Calculated properties

Compound & Method & Reaction barrier referenced to the separately adsorbed reactants [eV] \\
\hline
C6H6_ad + O_ad → cyclo[CCHCHCHCHCH]_ad + OH_ad on Rh(100) & RPBE//rev-vdW-DF2 & 1.29 \\